According to r²SCAN on r²SCAN+rVV10 geometries, a surface Ru atom (bonded to 9 Ru, and to O and C of the adsorbate; level with the adsorbate-free surface's top heavy atom; one of 2 alike) beside intact adsorbed CO2 on pristine Ru(0001) (coverage 0.99 per nm²) has a Bader charge of Ru (ground state) of 0.20 e and a Bader charge of Ru (with the core hole, counting its charge) of -0.10 e.

At the r²SCAN+rVV10 level, one Ru atom on free-standing monolayer h-BN with a four-atom hole (one N and its three neighbours) (where it lands) shows a Bader charge of Ru of 1.43 e, a Hirshfeld moment of Ru of 2.72 μB, a net spin moment of 2 μB and a shortest Ru-N distance of 1.93 Å.

According to r²SCAN on r²SCAN+rVV10 geometries, a surface Ru atom (bonded to 6 Al and 4 Ru, and to Cl of the adsorbate; 0.1 Å above the adsorbate-free surface's top heavy atom; one of 4 alike) beside reacted Cl2 (split into 2 × Cl (on Al and Ru)) on clean RuAl(110) surface (coverage 1.00 per nm²) (remark: other products may be lower) has a Bader charge of Ru (ground state) of -1.53 e and a Bader charge of Ru (with the core hole, counting its charge) of -1.40 e.

At the r2SCAN level, Ru substituting for Ta in amorphous Ta2N (mean over sites) (remark: a learned potential made the glass) shows a Bader charge of Ru of -0.23 e, a Bader volume of Ru of 16.8 Å³, a magnetic moment of Ru of 0.0 μB and a distance from Ru to its nearest atom of 2.09 Å.

According to r2SCAN, an added Ru atom in a-SiN:H (H content 20 at.%) (charge 0, mean over cells) (remark: the glass is a bond-switching model; an electronic state is unsure) has a Bader charge of Ru (at the transition state of migration) of 0.12 e, a net spin moment (at the transition state of migration) of 0.5 μB, a distance from Ru to its nearest atom (at the transition state of migration) of 1.69 Å and a strain energy of the glass (at the transition state of migration) of 4.38 eV.

According to r²SCAN on r²SCAN+rVV10 geometries, a Ru atom (bonded to 4 O) of intact adsorbed RuO4 on Mo(110) with one threefold-site O atom per two top-layer Mo atoms (2×1 periodicity) (coverage 0.89 per nm²) (remark: partly dissociated, with a bond stretched by over 18%; at best metastable, as a reacted form is lower; a bond of the surface opens) has a Bader charge of Ru (ground state) of 1.48 e, a Bader charge of Ru (with the core hole, counting its charge) of 1.09 e and an adsorbate's gain of Bader electrons with the core hole (which overstates the charge transfer) of 1.10.

At the r2SCAN level, an extra Ru atom in amorphous HfO2 (charge -1, mean over cells' lowest sites) (remark: a learned potential made the glass) shows a Bader charge of Ru of -0.11 e and a net spin moment of 1 μB.

At the r2SCAN level, an interstitial Ru atom in organosilicate glass (SiCOH) with 25% CH2 bridges (charge 0, mean over cells) (remark: the glass is a bond-switching model) shows a Bader charge of Ru (at the start of migration) of 0.06 e, a net spin moment (at the start of migration) of 1.3 μB, a distance from Ru to its nearest atom (at the start of migration) of 1.82 Å and a strain energy of the glass (at the start of migration) of 5.51 eV.